r2SCAN run on MnPd9Pt2 (P4/mmm) finished: site-projected magnetic moment of Mn = 4.18 μB, site-projected magnetic moment of Pt = 0.37 μB
r2SCAN run on Ti2MnCo3 (P-3m1) finished: site-projected magnetic moment of Mn = 3.45 μB
r2SCAN run on Ni3Pd2Pt3 (Pmmm) finished: site-projected magnetic moment of Pd = 0.34 μB
r2SCAN run on Sc6Mg2C (Fm-3m) finished: site-projected magnetic moment of Sc = 0.04 μB
r2SCAN run on YbFe6Ga6 (Immm) finished: site-projected magnetic moment of Yb = -0.25 μB
r2SCAN run on CsYbP2O7 (P21/c) finished: site-projected magnetic moment of Yb = 0.95 μB
r2SCAN run on HfMnIr2 (Fm-3m) finished: site-projected magnetic moment of Mn = 4.09 μB, site-projected magnetic moment of Ir = 0.43 μB
r2SCAN run on Sr2CaPtO6 (P21/c) finished: site-projected magnetic moment of Pt = 0.62 μB
r2SCAN run on Ti3TaFe2 (P4/mmm) finished: site-projected magnetic moment of Fe = 1.12 μB
r2SCAN+U+rVV10 run on TlMnTiCl6 (Cc) finished: site-projected magnetic moment of Mn = 4.48 μB, site-projected magnetic moment of Ti = 0.85 μB
r2SCAN+U run on Cs2KUBr6 (Fm-3m) finished: site-projected magnetic moment of U = 2.77 μB
r2SCAN run on CuMgPu2O8 (Cmmm) finished: site-projected magnetic moment of Cu = -0.68 μB, site-projected magnetic moment of Pu = 1.91 μB
r2SCAN run on Hf3ZrNb8 (R3m) finished: site-projected magnetic moment of Zr = 0.15 μB
r2SCAN+U run on YbPuO4 (R-3m) finished: site-projected magnetic moment of Yb = -0.91 μB, site-projected magnetic moment of Pu = 2.91 μB
r2SCAN run on CoHf4S8 (C2/m) finished: site-projected magnetic moment of Co = 1.85 μB
r2SCAN run on K3HgF7 (Cm) finished: site-projected magnetic moment of Hg = 0.50 μB